DFT results

| Formula | Space group | System | measured | Functional | Remark | Result |
|---|---|---|---|---|---|---|
| orthorhombic In3GaS4 | Cmmm, #65 | in the In3GaSe4 lattice | - | DFT (PBE) | - | DOS within ~0.2 eV of EF 0.306 states/eV per atom |
| monoclinic PdNiGe2 | P21/c, #14 | - | - | DFT (PBE) | - | lattice parameter a 7.054 Å; lattice parameter b 5.605 Å; c-axis lattice parameter 7.054 Å; theoretical density 8.442 g/cm^3; average nearest-neighbour interatomic distance 2.433 Å; angle β between the conventional lattice vectors a and c 118.9 ° |
| InAlP2 | P-4m2 | -1% uniaxial strain along [001] | - | SevenNet-0 (machine-learned potential) | - | cell volume per atom 23.4 Å^3/atom |
| Ruddlesden-Popper barium orthoplumbate | - | at a pressure of 10 GPa | - | PET-OMat-S (machine-learned potential) | without LO-TO splitting | top zone-centre optical mode 644 cm-1 |
| monoclinic HfZrN2 | C2/m, #12 | - | - | DFT (PBEsol) | - | heat of formation -1.98 eV atom⁻¹ |
| trigonal MgZn5O6 | P31m, #157 | - | - | DFT (PBE) | - | cell volume per atom 12.4 Å^3/atom |
| B2NP | P-6m2 | - | - | rVV10 | without LO-TO splitting | top zone-centre optical mode 1328 cm-1 |
| orthorhombic KYPdO3 | Imm2, #44 | - | - | r2SCAN meta-GGA | doubtful | mh* (harmonic average over directions) 2.090 m₀ |
| orthorhombic Fe4Co3Ni | Cmmm, #65 | [010] axis strained uniaxially by +1.5% | - | DFT (PBEsol) | - | calculated band-gap energy 0.00 eV |
| Ba2FeNbO6 | P4/mmm | - | - | LAK | - | DOS within ~0.2 eV of EF 0.093 states/eV per atom; spin polarisation in the vicinity of the Fermi level -32.04 %; maximum local spin moment 4.091 μ_B |
| nickel | - | -0.5% (111) biaxial strain | unstrained Ni (fcc, Fm-3m): saturation moment per atom = 0.604 μB | DFT (PBE) | - | magnetization M 0.61 μB/atom |
| rhombohedral AlBNAs | R3m, #160 | - | - | PET-OMat-S (machine-learned potential) | - | Voigt–Reuss–Hill shear modulus 97.51 GPa; Young's modulus E in the Hill approximation 238.2 GPa; elastic stiffness c11 310.9 GPa; elastic stiffness c12 64.58 GPa; elastic stiffness c13 53.72 GPa; elastic stiffness c33 317.1 GPa |